Computed values

Crystal; Space group; Case; Theory; Remark; Result
bare Ir(111); -; N atom (bonded to H and 2 C, and to Ir of the surface) of intact adsorbed HNEt2, coverage 0.98 per nm²; r2SCAN ΔSCF on r2SCAN+rVV10 geometries; not checked against measurements; "core-level N 1s binding-energy shift (relative to N bonded to H and 2 C in gaseous HNEt2, after adding the adsorbate-free surface's work function) 0.74 eV; initial-state part of the N 1s shift (relative to N bonded to H and 2 C in gaseous HNEt2, after adding the adsorbate-free surface's work function) 3.75 eV; final-state (screening) part of the N 1s shift (relative to N bonded to H and 2 C in gaseous HNEt2, after adding the adsorbate-free surface's work function) -3.01 eV"
neutral complex [Cd(H₃SiO₄)₂(H₂O)₄] in water; -; "octahedral, singlet, ligand bound by 2 O, protonated at O ×6; ligand, in any protonation state: silicate"; ωB97M-V/SMD//B3LYP-D4 with no outer waters; -; "energy of the highest occupied molecular orbital -10.133 eV; lowest unoccupied molecular orbital (LUMO) energy (state may be diffuse) 0.329 eV; continuum solvation free energy ΔG_solv -320.3 kJ mol⁻¹; net dipole moment 26.63 D"
anatase TiO2; I41/amd; Ni on Ti's site, charge +2, spin 1, about C2 symmetry, nucleus: Ni with 6 O at 1.84 to 1.86 Å, part of the defect, 1.84 Å from the atom with the most spin; HSE06; "transition-metal guests' couplings missed their lab check; a lower, rearranged state exists"; "⁶¹Ni A-tensor principal value (smallest in magnitude) 13.6 MHz; intermediate-magnitude principal value of the ⁶¹Ni hyperfine tensor 15.9 MHz; largest-magnitude eigenvalue of the nickel-61 hyperfine coupling tensor 24.8 MHz; core spin-polarization part of the ⁶¹Ni Fermi contact interaction 0.07 MHz"
cubic Sc2O3; Ia-3; Mg on Sc's site next to interstitial H, charge 0, C1 symmetry, local vibrational mode: the 2nd highest of 3, a bend or wag of H across its bond to O; PBEsol at r2SCAN's lattice; -; harmonic frequency 1202 cm^-1
dissociation of Al(CH₃)₃* into Al(CH₃)₂* and CH₃* on the Al-terminated Al₃Ti(110) slab precovered by N(CH₃)₂ at 3.6 per nm²; -; 1.4 nm² cell; harmonic transition-state theory on rev-vdW-DF2; "this method missed its lab check on clean surfaces' barriers; an adsorbed state may be short-lived; it may split as it lands; the layer rearranges into a higher form than its reference, and a lower one may exist; the barrier may be far too high, as the top wasn't joined to the reactant; no saddle, as the path falls straight to the products; further bonds break past the saddle"; "log10 k_fwd (s⁻¹) at 200 °C -0.6; log10 k_fwd (s⁻¹) at 300 °C 1.2; log10 k_fwd (s⁻¹) at 400 °C 2.5"
Ga-Zn-O in the amorphous phase (Ga:Zn at. ratio 2:1); -; "O atom (bonded to 2 Ga and 1 Zn; to 2 Ga and 2 Zn without the defect; 1.79 Å from the defect) at an O vacancy (charge 0; the missing O was bonded to 3 Ga; nearest metals Ga at 1.4 Å, Ga at 2.2 Å, Ga at 2.8 Å, Zn at 3.3 Å and Ga at 3.3 Å)"; LAK on r2SCAN geometries; "such values missed their lab check; a learned potential made the glass"; ¹⁷O quadrupolar coupling constant C_Q 4.77 MHz
a-SiO₂ terminated by OH at an areal density of 4.1 nm⁻²; -; "band of the Si-O stretch of OH bonded to Si (mixed with the motion of the slab's own bonds; the lower in wavenumber of 2 such; 2 modes per cell) at the reacting site after the step O-H* + O-HfBr3* → (O)2HfBr2* + HBr (earlier: HfBr4 binds at O-H and loses Br as HBr), 1.5 nm² cell"; PBEsol; "not checked against measurements; one small patch, and a learned potential made the glass; the product may have lower forms"; out-of-plane IR intensity per cell 20 km/mol
Si0.5Ge0.5(100)-(2×1), with one Cl on each dimer atom; -; "etch step H(g) → H (on the site's neighbour Ge), with the surface's Si-Ge parted (the first reaction of H• near the Si-Ge back bond of (*Ge)2SiCl2; once the site has reacted with 1 Cl2), near the site: one Ge that starts bonded to Si at 2.37, Si at 2.39, Si at 2.42 and Ge at 2.47 Å, 1.22 nm² cell"; r2SCAN+rVV10; "includes the strain of a crowded layer; one random arrangement of the alloy"; Ge–H distance of the newly created bond at the product geometry 1.55 Å
the gas-phase dissociative electron attachment e⁻ + V(NtBu)Br3 → V(NtBu)Br2 + Br⁻; -; -; r2SCAN-D4//ωB97X-D3(BJ); "not checked against measurements; the double hybrid and the other functionals disagree"; thermochemical reaction threshold ΔE(0 K) -0.11 eV
clean Re(0001); -; reaction WCl5 → WCl4* + Cl* (dissociative adsorption), 1.05 nm² cell; transition-state theory on rev-vdW-DF2//r2SCAN+rVV10; "r2SCAN+rVV10 missed its lab check on barriers; a barrierless path may exist; a lower path may exist"; "common logarithm of the rate constant in s⁻¹ for the adsorbed reactant to cross the barrier at 100 °C 11.7; common logarithm of the rate constant in s⁻¹ for the adsorbed reactant to cross the barrier at 200 °C 11.9; common logarithm of the rate constant in s⁻¹ for the adsorbed reactant to cross the barrier at 300 °C 11.9; common logarithm of the rate constant in s⁻¹ for the adsorbed reactant to cross the barrier at 400 °C 12.0"
slab of Ge(111) whose top-layer atoms are each capped with one H; -; etch step (*Ge)GeF3 → *GeF + GeF2(g) (GeF2 leaving), 1.25 nm² cell; RPBE//r2SCAN+rVV10; r2SCAN+rVV10 missed its lab check on barriers; "energy barrier 1.00 eV; max(E_later − E_earlier) over all pairs of states on the reaction pathway, desorption included 1.00 eV"
gaseous GaMe2(NHMe); -; name: dimethyl(methylamido)gallium; binary-encounter-Bethe (BEB) theory on G0W0 levels//ωB97X-D3(BJ); this method missed its lab check; σ_max (total electron-impact ionization) 15.6 Å²